DFT results

HISS predicts that the H-N pair (H_{i}–N_{O}) in β-Ga2O3 in C2/m (O site with Ga coordination number 3 and average bond distance 1.87 Å, supercell moment 0 μB for charge +2, 1 μB for charge +1, metastable atomic arrangement for charge +1) (remark: a lower electronic state was found; one charge is never the lowest (negative U); the pair isn't bound at some charges; the host also self-traps holes; from an extrapolated curve; such barriers missed their lab check, and real ones can be far lower) has a Marcus capture barrier (hole capture at charge +1) of 0.23 eV. DFT-HSE06 predicts that the vacancy-Ge pair (V_{Si}–Ge_{Si}) in 4H-CSi (Si(h)–Si(h) pair, M = 3 μB (q = -1), M = 2 μB (q = -2), metastable at q = -2) (remark: the spin is unsure; the pair isn't bound at some charges; such barriers missed their lab check, and real ones can be far lower) has a Marcus capture barrier (electron capture at charge -1) of 0.07 eV. DFT-HSE06 predicts that In on the Hf site (In_{Hf}) in orthorhombic HfO2 in Pca21 (overall spin moment 2 μB when the defect charge is +1, 1 μB when it is 0) (remark: the same atoms are lower as another defect; from an extrapolated curve; such barriers missed their lab check, and real ones can be far lower) has a Marcus capture barrier (hole capture at charge 0) of 0.10 eV. DD-r2SCAN gives Cl on C's site in C in Fd-3m (net spin 1 μB at charge +2 and 2 μB at charge +1) (remark: the spin is unsure; the carrier changes its orbital on the way; such barriers missed their lab check, and real ones can be far lower) a Marcus capture barrier (hole capture at charge +1) of 0.12 eV. DD-r2SCAN gives the N-Ge pair (N_{i}–Ge_{Si}) in Si (total magnetic moment 1 μB for q = 0 and 0 μB for q = -1, metastable configuration at q = 0) (remark: other motions may carry the capture; such barriers missed their lab check, and real ones can be far lower) a Marcus capture barrier (hole capture at charge -1) of 0.08 eV. DD-r2SCAN predicts that Co on La's site in hexagonal La2O3 in P-3m1 (net spin 3 μB at charge -1 and 2 μB at charge -2, in a metastable form at charge -1) (remark: it has rearranged away from the named sites; a real capture probably passes through an excited state; other motions may carry the capture; the carrier changes its orbital on the way; one vibration describes it poorly; the host also self-traps holes; from an extrapolated curve; such barriers missed their lab check, and real ones can be far lower) has a Marcus capture barrier (hole capture at charge -2) of 1.36 eV. DFT-HSE06 predicts that Ag on the Si site (Ag_{Si}) in zinc-blende Si0.5Ge0.5 (ordered compound, not a random alloy, M_tot(q = 0) = 1 μB, M_tot(q = -1) = 2 μB) (remark: the spin is unsure; other motions may carry the capture; such barriers missed their lab check, and real ones can be far lower) has a Marcus capture barrier (hole capture at charge -1) of 0.46 eV. DFT-r2SCAN predicts that a missing O atom (V_{O}) in rhombohedral AlLaO3 in R-3c (overall spin moment 0 μB when the defect charge is +2, 1 μB when it is +1) (remark: such barriers missed their lab check, and real ones can be far lower) has a Marcus capture barrier (electron capture at charge +2) of 0.05 eV, a classical capture barrier from the configuration-coordinate curves (hole capture at charge +1) of 0.64 eV and a Marcus capture barrier (hole capture at charge +1) of 0.55 eV. DFT-r2SCAN predicts that the H-Zn pair (H_{i}–Zn_{Al}) in sapphire (Al2O3) (total magnetic moment 0 μB for q = 0 and 1 μB for q = -1, metastable configuration at q = 0) (remark: one charge is never the lowest (negative U); other motions may carry the capture; one vibration describes it poorly; from an extrapolated curve; such barriers missed their lab check, and real ones can be far lower) has a Marcus capture barrier (hole capture at charge -1) of 0.22 eV. DD-r2SCAN predicts that Hg on Sn's site in rutile SnO2 in P42/mnm (net spin 2 μB at charge 0 and 1 μB at charge -1) (remark: such barriers missed their lab check, and real ones can be far lower) has a Marcus capture barrier (electron capture at charge 0) of 0.38 eV, a classical capture barrier from the configuration-coordinate curves (hole capture at charge -1) of 0.63 eV and a Marcus capture barrier (hole capture at charge -1) of 0.49 eV. HISS gives As on Al's site in wurtzite AlN in P63mc (net spin 0 μB at charge +2 and 1 μB at charge +1) (remark: one charge is never the lowest (negative U); such barriers missed their lab check, and real ones can be far lower) a Marcus capture barrier (electron capture at charge +2) of 0.05 eV, a classical capture barrier from the configuration-coordinate curves (hole capture at charge +1) of 0.83 eV and a Marcus capture barrier (hole capture at charge +1) of 0.92 eV. HISS predicts that the H-F pair (H_{i}–F_{O}) in ordered Hf0.5Zr0.5O2 in Pc (O site, 1 Hf + 2 Zr neighbours at a mean 2.11 Å, net moment 1 μB at charge -1 and 0 μB at charge -2) (remark: one charge is never the lowest (negative U); one vibration describes it poorly; from an extrapolated curve; such barriers missed their lab check, and real ones can be far lower) has a Marcus capture barrier (electron capture at charge -1) of 0.21 eV.